Compound; Symmetry; Case; Method; Result
KBaBi2O6; I-42m; -; r²SCAN+rVV10; "minimum plasma energy over polarizations 3.84 eV; solar absorptance of a flat surface 58 %; localized surface plasmon resonance quality factor −ε1/ε2 at 633 nm 0.00; reflectance at 633 nm 6 %"
rock-salt PaAs; -; wavelength: 633, thickness: 10; r²SCAN; "minimum plasma energy over polarizations 2.61 eV; reflectance at 633 nm 25 %; localized surface plasmon resonance quality factor −ε1/ε2 at 633 nm 0.00; lightness index L* 59; a* (+ red, − green) 4; CIE b* -16"
Rh₃Lu; Pm3̄m; -; r²SCAN; "minimum plasma energy over polarizations 5.86 eV; solar absorptance of a flat surface 27 %; localized surface plasmon resonance quality factor −ε1/ε2 at 633 nm 0.91; reflectance at 633 nm 75 %; daylight transmittance at a film thickness of 10 nm 20 %"
Mg2PtP; P63/mmc; wavelength: 633, thickness: 10; GGA-PBEsol; "minimum plasma energy over polarizations 3.74 eV; localized surface plasmon resonance quality factor −ε1/ε2 at 633 nm 0.00"
Cu₄Na₃Se₄; C2/m; -; r²SCAN+rVV10; "minimum plasma energy over polarizations 0.31 eV; solar absorptance of a flat surface 70 %; localized surface plasmon resonance quality factor −ε1/ε2 at 633 nm 0.00; reflectance at 633 nm 21 %"
CsCl-type GaRu; -; -; r²SCAN; "minimum plasma energy over polarizations 7.60 eV; solar absorptance of a flat surface 35 %; localized surface plasmon resonance quality factor −ε1/ε2 at 633 nm 0.00; reflectance at 633 nm 27 %; daylight transmittance at a film thickness of 10 nm 49 %; difference in %R between polarizations (λ = 633 nm) 0 points"
Pd₂Sr₂GeP; P6̄m2; wavelength: 633, thickness: 10; GGA-PBEsol; "minimum plasma energy over polarizations 0.59 eV; photon-energy span of the optically clear window above the lowest-lying plasmon mode 0.00 eV; reflectance at 633 nm 62 %; localized surface plasmon resonance quality factor −ε1/ε2 at 633 nm 0.62; lightness index L* 80; a* (+ red, − green) -1"
Os₂NbSc; Fm3̄m; wavelength: 633, thickness: 10; r²SCAN; "minimum plasma energy over polarizations 3.15 eV; reflectance at 633 nm 53 %; localized surface plasmon resonance quality factor −ε1/ε2 at 633 nm 0.00; lightness index L* 81; a* (+ red, − green) -4; CIE b* -1"